Computed values

r²SCAN+rVV10 run on silver zinc gallium selenide AgZnGaSe₃ (No. 8) finished: hydrogenic donor binding energy = 13.8 meV, donor Bohr radius = 50.9 angstrom, effective static dielectric constant seen by a point charge = 10.3
DFT (r2SCAN) run on lutetium tungsten nitride LuWN₃ (No. 161) finished: hydrogenic donor binding energy = 4.9 meV, donor Bohr radius = 29.2 angstrom, effective static dielectric constant seen by a point charge = 49.6
DFT (r2SCAN) run on CuGa₇As₆Te₂ (No. 115) finished: hydrogenic donor binding energy = 2.9 meV, donor Bohr radius = 175.5 angstrom, effective static dielectric constant seen by a point charge = 14.2
DFT (r2SCAN) run on MgIn₂GeN₄ (No. 7) finished: hydrogenic donor binding energy = 20.5 meV, donor Bohr radius = 33.2 angstrom, effective static dielectric constant seen by a point charge = 10.6
DFT (LDA) run on C40 CrSi2 (P6222) finished: hydrogenic donor binding energy = 3.6 meV, donor Bohr radius = 34.3 angstrom, Eb (hydrogenic acceptor) = 4.4 meV, effective Bohr radius of a hydrogenic acceptor = 27.9 angstrom, effective static dielectric constant seen by a point charge = 58.5
DFT (r2SCAN) run on cubic double perovskite Ba₂MgWO₆ finished: hydrogenic donor binding energy = 79.3 meV, donor Bohr radius = 4.5 angstrom, effective static dielectric constant seen by a point charge = 20.5
DFT (r2SCAN) run on Ge₃As₂P (No. 12) finished: hydrogenic donor binding energy = 52.8 meV, donor Bohr radius = 12.4 angstrom, effective static dielectric constant seen by a point charge = 10.9
DFT (r2SCAN) run on LiZn2AlSe4 (I-42m) finished: hydrogenic donor binding energy = 40.9 meV, donor Bohr radius = 21.3 angstrom, effective static dielectric constant seen by a point charge = 8.3
DFT (r2SCAN) run on Zn₅Se₄S (No. 160) finished: hydrogenic donor binding energy = 23.3 meV, donor Bohr radius = 32.9 angstrom, effective static dielectric constant seen by a point charge = 9.4
DFT (r2SCAN) run on SnSi2O6 (C2/c) finished: hydrogenic donor binding energy = 209.0 meV, donor Bohr radius = 5.4 angstrom, effective static dielectric constant seen by a point charge = 6.6
DFT (r2SCAN) run on Mg₂TeSe (No. 160) finished: hydrogenic donor binding energy = 65.8 meV, donor Bohr radius = 15.4 angstrom, effective static dielectric constant seen by a point charge = 7.1
DFT (r2SCAN) run on aluminum sulfide AlS (No. 160) finished: hydrogenic donor binding energy = 241.6 meV, donor Bohr radius = 4.5 angstrom, effective static dielectric constant seen by a point charge = 6.6
DFT (r2SCAN) run on copper cadmium indium sulfide CuCd₂InS₄ (No. 82) finished: hydrogenic donor binding energy = 14.4 meV, donor Bohr radius = 47.5 angstrom, effective static dielectric constant seen by a point charge = 10.5
DFT (r2SCAN) run on wurtzite-stannite Cu₂ZnSiS₄ finished: hydrogenic donor binding energy = 49.4 meV, donor Bohr radius = 16.6 angstrom, effective static dielectric constant seen by a point charge = 8.8
DFT (r2SCAN) run on magnesium zinc sulfide MgZnS₂ (No. 33) finished: hydrogenic donor binding energy = 70.0 meV, donor Bohr radius = 14.0 angstrom, effective static dielectric constant seen by a point charge = 7.4
DFT (LDA) run on KTaO3 (Pm-3m) finished: hydrogenic donor binding energy = 0.3 meV, donor Bohr radius = 120.4 angstrom, effective static dielectric constant seen by a point charge = 190.9
DFT (LDA) run on AlSbO₃ (No. 160) finished: hydrogenic donor binding energy = 16.6 meV, donor Bohr radius = 21.9 angstrom, Eb (hydrogenic acceptor) = 125.1 meV, effective Bohr radius of a hydrogenic acceptor = 3.0 angstrom, effective static dielectric constant seen by a point charge = 19.8
r²SCAN+rVV10 run on AgInTeSe (No. 9) finished: hydrogenic donor binding energy = 5.8 meV, donor Bohr radius = 103.1 angstrom, effective static dielectric constant seen by a point charge = 12.0
r²SCAN+rVV10 run on Mg₂ZnSeS₂ (No. 36) finished: hydrogenic donor binding energy = 69.7 meV, donor Bohr radius = 14.5 angstrom, effective static dielectric constant seen by a point charge = 7.1
DFT (r2SCAN) run on zinc-blende AlP finished: hydrogenic donor binding energy = 56.0 meV, donor Bohr radius = 13.4 angstrom, effective static dielectric constant seen by a point charge = 9.5
DFT (r2SCAN) run on magnesium zinc sulfide Mg₃ZnS₄ (No. 31) finished: hydrogenic donor binding energy = 89.7 meV, donor Bohr radius = 11.8 angstrom, effective static dielectric constant seen by a point charge = 6.8
DFT (r2SCAN) run on strontium scandium oxide Sr₃Sc₂O₆ (No. 139) finished: hydrogenic donor binding energy = 138.1 meV, donor Bohr radius = 2.8 angstrom, effective static dielectric constant seen by a point charge = 23.5
DFT (LDA) run on yttrium tantalum oxide YTa₃O₉ (No. 11) finished: hydrogenic donor binding energy = 11.3 meV, donor Bohr radius = 13.9 angstrom, effective static dielectric constant seen by a point charge = 47.8
DFT (r2SCAN) run on CuPt-ordered InGaP₂ finished: hydrogenic donor binding energy = 10.3 meV, donor Bohr radius = 56.4 angstrom, effective static dielectric constant seen by a point charge = 12.3